Calculated properties

WC predicts that the (010) facet of AgAuSn2 (space group P2_1/m) (6.5 Å thick film) (remark: doubtful: it includes the strain energy of another functional's geometry) has a surface energy γ of 0.68 J/m².
PET-MAD-S 1.6 (machine-learned potential) predicts that the (100) facet of F6HgPb2 (space group Immm) (8.2 Å thick film) has a surface energy γ of 0.32 J/m².
PET-OMat-S (machine-learned potential) gives the (110) facet of BaHgKSb (space group F-43m) (14.4 Å thick film) a surface energy γ of 0.29 J/m².
PET-OMat-S (machine-learned potential) predicts that the (100) facet of CoGe2Nb (space group P4/nmm) (7.4 Å thick film) has a surface energy γ of 1.72 J/m².
r2SCAN predicts that the (10-11) facet of Fe7W6 (space group R-3m) (12.0 Å thick film) (remark: doubtful) has a surface energy γ of 3.23 J/m².
r2SCAN+SOC predicts that the (110) facet of CuGaY2 (space group Fm-3m) (4.9 Å thick film) has a surface energy γ of 1.16 J/m².
MS0 gives the (001) facet of MgSe2 (space group C2/m) (9.7 Å thick film) (remark: doubtful) a surface energy γ of 0.41 J/m².
PET-OMAD-S (machine-learned potential) gives the (11-20) facet of LiLuTe2 (space group R-3m) (6.3 Å thick film) a surface energy γ of 0.61 J/m².